DFT results

## Mg2MoO5 (I4/mmm)
DFT-r2SCAN results
calculated density: 3.20 g/cm³
ΔE vs. competing phases: 210 meV atom⁻¹
cohesive energy per atom: 5.31 eV atom⁻¹

## Ba3RhSe5 (P-62c)
DFT-r2SCAN results
calculated density: 5.90 g/cm³
ΔE vs. competing phases: 98 meV atom⁻¹
cohesive energy per atom: 4.35 eV atom⁻¹

## Y3NiHfN5 (P-1)
DFT-r2SCAN results
calculated density: 7.49 g/cm³
ΔE vs. competing phases: 9 meV atom⁻¹
cohesive energy per atom: 6.34 eV atom⁻¹

## LaSc3InN5 (P1)
DFT-r2SCAN results
calculated density: 5.55 g/cm³
ΔE vs. competing phases: 88 meV atom⁻¹
cohesive energy per atom: 5.78 eV atom⁻¹

## hexagonal Re3OsN (P-6m2)
DFT-r2SCAN results
calculated density: 20.14 g/cm³
ΔE vs. competing phases: 23 meV atom⁻¹
cohesive energy per atom: 7.18 eV atom⁻¹
N(EF): 0.48 per eV per atom

## orthorhombic BiFe3O6 (Pna2_1)
r2SCAN+U+rVV10 results
calculated density: 6.55 g/cm³
ΔE vs. competing phases: 50 meV atom⁻¹

## trigonal BaSn2AsN (P-3m1)
DFT-r2SCAN results
calculated density: 4.51 g/cm³
ΔE vs. competing phases: 108 meV atom⁻¹
cohesive energy per atom: 3.70 eV atom⁻¹
N(EF): 0.04 per eV per atom

## monoclinic CuCdAlS3 (Cm)
DFT-r2SCAN results
calculated density: 4.05 g/cm³
ΔE vs. competing phases: 28 meV atom⁻¹
cohesive energy per atom: 3.79 eV atom⁻¹

## tetragonal LiCuIn2Te4 (I-4)
r2SCAN+rVV10 results
calculated density: 5.42 g/cm³
ΔE vs. competing phases: 6 meV atom⁻¹
cohesive energy per atom: 3.17 eV atom⁻¹

## orthorhombic RuV2O7 (Cmmm)
r2SCAN+rVV10 results
calculated density: 3.63 g/cm³
cohesive energy per atom: 5.73 eV atom⁻¹

## tetragonal HfNb2O5 (I-4m2)
DFT-r2SCAN results
calculated density: 7.16 g/cm³
ΔE vs. competing phases: 75 meV atom⁻¹
cohesive energy per atom: 7.15 eV atom⁻¹
N(EF): 0.16 per eV per atom

## orthorhombic ZnTaN2 (Cmcm)
DFT-r2SCAN results
calculated density: 8.88 g/cm³
ΔE vs. competing phases: 89 meV atom⁻¹
cohesive energy per atom: 5.56 eV atom⁻¹
N(EF): 0.15 per eV per atom